Calculated properties

Sr3GaN3 (space group P63/m) by r2SCAN meta-GGA => shear modulus 41 GPa, Young's modulus 103 GPa
orthorhombic Hf3Rh4Si4 (space group Immm), gap: HSE06 by an index that was given by hand (remark: with an index that was given by hand) => mask ΔBF between two pitches 12.5 nm, thickness for OD 3 at 193 nm 57 nm, dense-line contrast of the mask 93.4 %, refractive index n of the film at 193 nm 1.10, k (film, λ = 193 nm) 1.95
triclinic Zn6VO4(PO4)3 (space group P1) by r2SCAN meta-GGA => ΔEf -2.13 eV per atom
hexagonal ordered Hf0.75Zr0.25N (space group P63/mmc) by r2SCAN meta-GGA => rms Fermi velocity 5.89 10⁵ m/s, ωp,a 3.80 eV, b-axis plasma frequency 3.80 eV, unscreened plasma frequency along c 4.24 eV
tetragonal CaRh2Ge2 (space group I4/mmm) by r2SCAN meta-GGA => net magnetization 0.00 Bohr magnetons per atom
Cs3BAsP (space group Cc) by r2SCAN meta-GGA => mass density 3.70 g/cm³, ΔE vs. competing phases 0 meV atom⁻¹, atomisation energy per atom 2.97 eV per atom
rhombohedral Bi2GeTe4 (0001) surface (space group R-3m) by r2SCAN+rVV10 => surface energy γ 0.15 J/m²
cubic MnCu3 (211) surface (space group Pm-3m) by r2SCAN meta-GGA => surface energy γ 1.65 J/m²
monoclinic Zr2(PO4)2(SO4) (space group Pc) by HSE06 hybrid DFT => theoretical minimum direct band gap 6.31 eV
monoclinic Mg2Ge3O8 (space group C2/m) by r2SCAN meta-GGA => mass density 4.88 g/cm³, ΔE vs. competing phases 37 meV atom⁻¹, atomisation energy per atom 5.10 eV per atom
tetragonal Ga2GeSe (space group I-42d) by r2SCAN+rVV10 => bulk modulus B0 62 GPa
hexagonal Pt2GaSb (space group P-6m2) by r2SCAN+rVV10 => mean atomic volume 18.6 Å3/atom